Computed values

formula & functional & remark & penetration barrier relative to the physisorption minimum [eV] \\
\hline
one H2O molecule on free-standing graphene with a four-atom hole (one C and its three neighbours) & rev-vdW-DF2 on r²SCAN+rVV10 geometries & r2SCAN+rVV10 missed its lab check on the few such cases measured; assumes that the spin changes freely; partly strain, at r2SCAN+rVV10's lattice constant & 3.23 \\